Simulation summary

Ni(CH2CHCH2)Cp adsorbed on Al/Ni-terminated NiAl(110) precovered with 0.6 Ni(Cp) per nm², lateral cell area: 1.64 nm²
functional: rev-vdW-DF2
max. Ni-C bond length (adsorbate): 2.19 Å
maximum C-C bond length within the adsorbate: 1.44 Å

Ni(CH3C(O)CHC(CH2)O)(acac) adsorbed on Si-terminated NiSi2(111), acac: acetylacetonate
functional: rev-vdW-DF2
remark: some starts fell apart, so it may be short-lived
max. Ni-C bond length (adsorbate): 2.14 Å